{"formula": "ScInAl₂O₆", "sg": "R3", "xc": "GGA-PBEsol", "elastic constant C13 [GPa]": 96.48, "elastic constant C33 [GPa]": 253.5, "elastic constant C44 [GPa]": 97.07, "Poisson's ratio (Hill)": 0.269, "polycrystalline longitudinal elastic wave velocity vl [km/s]": 7.888, "polycrystalline transverse sound velocity [km/s]": 4.432}
{"formula": "Mn₂NBr", "sg": "R3̄m", "xc": "GGA-PBEsol", "remark": "not the ground state; doubtful: it includes the strain energy of another functional's geometry", "formation energy from the elements [eV/atom]": -0.06}
{"formula": "ordered CoNiGe₀.₅Si₁.₅", "sg": "Pm", "xc": "SevenNet-l3i5 (machine-learned potential)", "remark": "doubtful: it relaxed to a cell whose proportions differ from the given one's by over 8%", "bulk elastic modulus [GPa]": 166}
{"formula": "Ga₃AsSb₂", "sg": "P3m1", "xc": "r²SCAN", "remark": "doubtful: it includes the strain energy of another functional's geometry", "formation energy from the elements [eV/atom]": -0.27}
{"formula": "GaAl₂PAs₂", "sg": "P3m1", "case": "+1.5% uniaxial strain along [0001], other dimensions held", "xc": "PET-MAD-S 1.6 (machine-learned potential)", "strain energy per atom [meV per atom]": 2.153, "uniaxial tensile stress (negative in compression) [GPa]": 2.094}
{"formula": "rock-salt LaAs", "sg": "Fm-3m", "case": "+0.5% uniaxial strain along [110]", "xc": "optB88-vdW", "remark": "doubtful", "near-Fermi-level density of states (DOS, window half-width ≈ 0.2 eV) [states/eV per atom]": 0.102}
{"formula": "TiSnS₄", "sg": "P3m1", "case": "at 1.5 GPa", "xc": "PBE+D3(BJ)", "remark": "doubtful: the gap is so narrow that the bands may be inverted", "me* [m₀]": 0.69}
{"formula": "MoCr2Si6", "sg": "C222", "case": "-1.6% biaxial strain in the (001) plane", "xc": "GGA-PBE", "calculated Eg^dir [eV]": 0.536}